Simulation summary

[r²SCAN, from the Fermi surface] cubic LiRu2Si (Fm-3m, cubic): average Drude plasma frequency = 8.69 eV
[DFT-r2SCAN] orthorhombic RbPN2 (Cmce, orthorhombic): atomic volume = 15.3 Å³ per atom
[r²SCAN+rVV10] Cu2CrSnS4 (I-42m): maximum atomic magnetic moment μ_max = 3.24 Bohr magnetons, saturation magnetization = 0.00 T, absolute spin polarisation at the Fermi level = 0.0 %, lowest energy among non-FM spin configurations, referenced to FM = -14 meV per magnetic atom
[DFT-PBEsol] tetragonal SrCu2Si2 (I4/mmm, tetragonal): ρel-ph (T = 300 K, lowest-resistivity direction) = 7.38 uOhm cm, resistivity anisotropy ρ_max/ρ_min = 1.54, line resistivity at 8 nm linewidth and 300 K (square cross-section) = 17.4 uOhm cm